Computed values

compound & space group & method & result \\
\hline
BaAg2Sn2 & C2/m & r²SCAN & Sn 5p PDOS per atom integrated over occupied states 3.3; occupied Sn 5p band center relative to the Fermi level -2.24 eV \\
K2PdHgH6 & Fm-3m & r²SCAN & K 3p PDOS per atom integrated over occupied states 6.0; occupied K 3p band center relative to the valence band maximum -14.23 eV; Pd 4d PDOS per atom integrated over occupied states 9.0; occupied Pd 4d band center relative to the valence band maximum -4.18 eV; Hg 5d PDOS per atom integrated over occupied states 10; occupied Hg 5d band center relative to the valence band maximum -6.60 eV \\
La2ZrNi9 & R-3m & r²SCAN & La 5d PDOS per atom integrated over occupied states 2.7; occupied La 5d band center relative to the Fermi level -2.77 eV; La 4f PDOS per atom integrated over occupied states 0.3; occupied La 4f band center relative to the Fermi level -1.85 eV; Zr 4d PDOS per atom integrated over occupied states 2.9; occupied Zr 4d band center relative to the Fermi level -2.67 eV \\
Sr2Ca2Pt3 & R-3m & r²SCAN & Pt 5d PDOS per atom integrated over occupied states 9.5; occupied Pt 5d band center relative to the Fermi level -2.81 eV \\
Ba4YSn3O12 & Im-3m & r²SCAN & Ba 5p PDOS per atom integrated over occupied states 5.9; occupied Ba 5p band center relative to the Fermi level -10.44 eV; Y 4d PDOS per atom integrated over occupied states 1.4; occupied Y 4d band center relative to the Fermi level -2.26 eV; Sn 5s PDOS per atom integrated over occupied states 0.6; occupied Sn 5s band center relative to the Fermi level -6.11 eV \\
LaRu2Al10 & Cmcm & r²SCAN & La 5d PDOS per atom integrated over occupied states 2.5; occupied La 5d band center relative to the Fermi level -2.68 eV; La 4f PDOS per atom integrated over occupied states 0.2; occupied La 4f band center relative to the Fermi level -1.63 eV; Ru 4d PDOS per atom integrated over occupied states 7.7; occupied Ru 4d band center relative to the Fermi level -2.63 eV \\
Co5Ni2Pt & Pmmn & r²SCAN & Co 3d PDOS per atom integrated over occupied states 7.7; occupied Co 3d band center relative to the Fermi level -2.81 eV; Ni 3d PDOS per atom integrated over occupied states 8.8; occupied Ni 3d band center relative to the Fermi level -2.33 eV; Pt 5d PDOS per atom integrated over occupied states 9.0; occupied Pt 5d band center relative to the Fermi level -4.39 eV \\
Rb2MgBrCl3 & Immm & r2SCAN+rVV10 & Rb 4p PDOS per atom integrated over occupied states 6.0; occupied Rb 4p band center relative to the valence band maximum -8.83 eV; Br 4p PDOS per atom integrated over occupied states 5.8; occupied Br 4p band center relative to the valence band maximum -1.23 eV; Cl 3p PDOS per atom integrated over occupied states 5.8; occupied Cl 3p band center relative to the valence band maximum -1.20 eV \\
YCuSn3 & Pbcm & r²SCAN & Y 4d PDOS per atom integrated over occupied states 2.3; occupied Y 4d band center relative to the Fermi level -2.11 eV; Cu 3d PDOS per atom integrated over occupied states 9.7; occupied Cu 3d band center relative to the Fermi level -3.51 eV; Sn 5s PDOS per atom integrated over occupied states 1.5; occupied Sn 5s band center relative to the Fermi level -7.10 eV \\
C12H14F3NO4SSn & P-1 & r2SCAN+rVV10 & S 3p PDOS per atom integrated over occupied states 1.4; occupied S 3p band center relative to the valence band maximum -7.55 eV; F 2p PDOS per atom integrated over occupied states 5.1; occupied F 2p band center relative to the valence band maximum -7.22 eV \\
NH4Zr2(PO4)3 & R3c & r²SCAN & N 2p PDOS per atom integrated over occupied states 4.2; occupied N 2p band center relative to the valence band maximum -7.40 eV; H 1s PDOS per atom integrated over occupied states 0.4; occupied H 1s band center relative to the valence band maximum -7.41 eV; Zr 4d PDOS per atom integrated over occupied states 1.7; occupied Zr 4d band center relative to the valence band maximum -3.89 eV \\
PbSn3Cl8 & Pm-3m & r2SCAN+rVV10 & Cl 3p PDOS per atom integrated over occupied states 5.5; occupied Cl 3p band center relative to the valence band maximum -2.28 eV \\